Within r2SCAN+rVV10, germanium-doped ZrO$_2$, monoclinic P21/c polymorph, 6.25% cation-site doping (clamped to the polar phase's (001) plane at +2% biaxial strain, in its own lowest orientation, one quasi-random Zr30Ge2O64 cell) is found to have an average Bader charge per Ge atom of 2.51 e, an average Bader charge per Zr atom of 2.68 e and an average Bader charge per O atom of -1.34 e.
tetragonal (P42/nmc) ZrO$_2$ doped with Ge on 3.12% of the cation sites, plus uncompensated vacancies on 1.56% of the O sites (stress-free, one quasi-random Zr31GeO63 cell) was studied in r2SCAN+rVV10, where its average Bader charge per Ge atom equals 1.34 e, its average Bader charge per Zr atom equals 2.69 e and its average Bader charge per O atom equals -1.35 e.
Within r2SCAN+rVV10, germanium-doped Hf$_{0.5}$Zr$_{0.5}$O$_2$, monoclinic P21/c polymorph, 6.25% cation-site doping (clamped to the polar phase's (111) plane at +2% biaxial strain, in its own lowest orientation, one quasi-random Hf15Zr15Ge2O64 cell) is found to have an average Bader charge per Ge atom of 2.51 e, an average Bader charge per Hf atom of 2.72 e, an average Bader charge per Zr atom of 2.68 e and an average Bader charge per O atom of -1.34 e.
monoclinic (P21/c) ZrO$_2$ in which Ge takes 12.5% of the metal sites by successively filling neighbouring metal planes normal to the a axis of the polar structure (stress-free, Zr28Ge4O64 cell) was studied in r2SCAN+rVV10, where its average Bader charge per Ge atom equals 2.51 e, its average Bader charge per Zr atom equals 2.68 e and its average Bader charge per O atom equals -1.33 e.
Pbca Hf$_{0.5}$Zr$_{0.5}$O$_2$ doped with 3.12% Ge on the cation sublattice plus 1.56% uncompensated vacancies on the O sublattice (stress-free, one quasi-random Zr16Hf15GeO63 cell) was studied in r2SCAN+rVV10, where its average Bader charge per Ge atom equals 1.36 e, its average Bader charge per Hf atom equals 2.73 e, its average Bader charge per Zr atom equals 2.69 e and its average Bader charge per O atom equals -1.35 e.
Pbca Hf$_{0.5}$Zr$_{0.5}$O$_2$ doped with 6.25% Ge on the cation sublattice plus 1.56% uncompensated vacancies on the O sublattice (stress-free, one quasi-random Hf15Zr15Ge2O63 cell) was studied in r2SCAN+rVV10, where its average Bader charge per Ge atom equals 1.93 e, its average Bader charge per Hf atom equals 2.73 e, its average Bader charge per Zr atom equals 2.69 e and its average Bader charge per O atom equals -1.35 e.
Within r2SCAN+rVV10, monoclinic P21/c ZrO$_2$ with 6.25% Ge substitution on the cation sublattice and 3.12% uncompensated vacancies on the O sublattice (stress-free, one quasi-random Zr30Ge2O62 cell) is found to have an average Bader charge per Ge atom of 1.37 e, an average Bader charge per Zr atom of 2.68 e and an average Bader charge per O atom of -1.34 e.
antipolar orthorhombic (Pbca) Hf0.5Zr0.5O2 with Ge on 6.25% of the cation sites and uncompensated vacancies on 3.12% of the O sites (stress-free, one quasi-random Hf15Zr15Ge2O62 cell) was studied in r2SCAN+rVV10, where its average Bader charge per Ge atom equals 1.36 e, its average Bader charge per Hf atom equals 2.72 e, its average Bader charge per Zr atom equals 2.69 e and its average Bader charge per O atom equals -1.35 e.
antipolar Pbca-HfO$_2$ with 18.8% of the host cations replaced by germanium (stress-free, one quasi-random Hf26Ge6O64 cell) was studied in r2SCAN+rVV10, where its average Bader charge per Ge atom equals 2.50 e, its average Bader charge per Hf atom equals 2.73 e and its average Bader charge per O atom equals -1.34 e.
Within r2SCAN+rVV10, germanium-doped Hf$_{0.5}$Zr$_{0.5}$O$_2$, monoclinic P21/c polymorph, 6.25% cation-site doping (stress-free, one quasi-random Hf15Zr15Ge2O64 cell) is found to have an average Bader charge per Ge atom of 2.52 e, an average Bader charge per Hf atom of 2.72 e, an average Bader charge per Zr atom of 2.69 e and an average Bader charge per O atom of -1.35 e.
tetragonal P42/nmc Hf$_{0.25}$Zr$_{0.75}$O$_2$ with Ge substituting 3.12% of the cations (stress-free, one quasi-random Zr24Hf7GeO64 cell) was studied in r2SCAN+rVV10, where its average Bader charge per Ge atom equals 2.49 e, its average Bader charge per Zr atom equals 2.70 e, its average Bader charge per Hf atom equals 2.74 e and its average Bader charge per O atom equals -1.35 e.
germanium-doped ZrO$_2$, monoclinic P21/c polymorph, 12.5% cation-site doping (stress-free, one quasi-random Zr28Ge4O64 cell) was studied in r2SCAN+rVV10 (remark: the monoclinic phase is strongly distorted), where its average Bader charge per Ge atom equals 2.52 e, its average Bader charge per Zr atom equals 2.69 e and its average Bader charge per O atom equals -1.33 e.
tetragonal (P42/nmc) HfO2 with Ge on 25% of the cation sites (stress-free, one quasi-random Hf24Ge8O64 cell) was studied in r2SCAN+rVV10 (remark: the tetragonal cell is distorted, and is tetragonal only on average), where its average Bader charge per Ge atom equals 2.52 e, its average Bader charge per Hf atom equals 2.73 e and its average Bader charge per O atom equals -1.34 e.
Within r2SCAN+rVV10, tetragonal P42/nmc ZrO$_2$ with Ge substituting 18.8% of the cations (stress-free, one quasi-random Zr26Ge6O64 cell) is found to have an average Bader charge per Ge atom of 2.50 e, an average Bader charge per Zr atom of 2.69 e and an average Bader charge per O atom of -1.33 e.